Calculated properties

When Al₂La₂SiGeO₁₀ (C2) is calculated with GGA-PBEsol (remark: doubtful: the cell and its end members may not have kept one structure), the energy of mixing from LaAlGeO5 and LaAlSiO5 in the C2/c structure is 2.728 meV/atom.